DFT results

reaction CHCHCHC(CH)CHC* + O* → CCHCHC(CH)CHC* + OH* on the Ru(0001) surface; rev-vdW-DF2 (remark: not checked against measurements); reaction energy E_rxn, non-interacting separate adsorbates: 0.39 eV
elementary step CCCHCCC* + * → CHCCC* + C2* on Mo(321); RPBE//rev-vdW-DF2 (remark: not checked against measurements); reaction energy E_rxn, non-interacting separate adsorbates: -0.47 eV